{"formula": "rhombohedral CoRu2W", "sg": "R-3m", "xc": "PBEsol", "heat of formation [eV/atom]": 0.22}
{"formula": "Fe5CoNi4", "sg": "Cmmm", "xc": "SevenNet-l3i5 (machine-learned potential)", "polycrystalline shear modulus in the Voigt-Reuss-Hill approximation [GPa]": 70.17, "E_VRH [GPa]": 189.1, "νH": 0.347, "longitudinal wave velocity of the polycrystalline aggregate [km s⁻¹]": 5.963, "isotropic aggregate VS [km s⁻¹]": 2.883, "elastic-constant Debye temperature TD [K]": 430.3}
{"formula": "beta-InSe", "case": "+1% biaxial strain parallel to (0001)", "xc": "r2SCAN+D4", "energy difference ΔE with respect to the unstrained lattice [meV per atom]": 1.421, "half-trace of the in-plane stress tensor (compression negative) [GPa]": 0.798}
{"formula": "orthorhombic Al2STe2", "sg": "Imm2", "xc": "OFR2", "remark": "doubtful", "electron band mass [mₑ]": 0.40}
{"formula": "trigonal AgAuBiNi", "sg": "P3m1", "xc": "PET-OMat-S (machine-learned potential)", "heat of formation [eV/atom]": 0.27}
{"formula": "orthorhombic BaCaCdSb2", "sg": "Cmc21", "case": "+3% uniaxial strain parallel to [100]", "xc": "HSE06", "maximum first-shell bond length around calcium [Å]": 3.454, "mean strain normal to the load axis [%]": -0.913}
{"formula": "rhombohedral Cr3MgTe8V", "sg": "R3m", "xc": "HSE12", "total magnetic moment per atom [μB per atom]": 0.73}
{"formula": "monoclinic BiLuO4", "sg": "P21/c", "xc": "MACE-MPA-0 (machine-learned potential)", "heat of formation [eV/atom]": -2.21}
{"formula": "cubic FHg", "sg": "F-43m", "xc": "SevenNet-l3i5 (machine-learned potential)", "remark": "doubtful: it includes the strain energy of another functional's geometry", "heat of formation [eV/atom]": -0.89, "measured": "Hg2F2 (I4/mmm): formation enthalpy = -485 kJ/mol (298 K)"}
{"formula": "LaTlSe2", "sg": "R-3m", "xc": "optB88-vdW", "heat of formation [eV/atom]": -1.50}
{"formula": "tetragonal ordered In0.6Ga0.4Bi", "sg": "P4/mmm", "xc": "PBEsol", "cell volume per atom [Å^3/atom]": 26.7}
{"formula": "fluorite-type PtSn2", "sg": "Fm-3m", "case": "-0.75% biaxial strain parallel to (111)", "xc": "HSE06", "D(E) averaged from about 0.2 eV below to about 0.2 eV above EF [states/eV per atom]": 0.272, "average vF [10⁵ m/s]": 10.47, "energy difference ΔE with respect to the unstrained lattice [meV per atom]": 1.249, "half-trace of the in-plane stress tensor (compression negative) [GPa]": -1.115}
{"formula": "rhombohedral O6SbY3", "sg": "R-3", "xc": "vdW-DF2", "heat of formation [eV/atom]": -3.30}
{"formula": "cubic BaFeO3", "sg": "Pm-3m", "case": "-1.2% uniaxial strain parallel to [001]", "xc": "MACE-MPA-0 (machine-learned potential)", "energy difference ΔE with respect to the unstrained lattice [meV per atom]": 0.790, "σ (uniaxial, tension positive) [GPa]": -1.651}
{"formula": "Li2MgSnS4", "sg": "Pc", "xc": "r2SCAN", "electron band mass [mₑ]": 0.49}
{"formula": "trigonal MoO6TiV", "sg": "P-31c", "case": "lattice fixed to that of TiMoTaO6", "xc": "r2SCAN", "mean distance to the closest neighbouring atom [Å]": 2.024, "mean bond length between the V site and its 6 nearest neighbours [Å]": 2.033}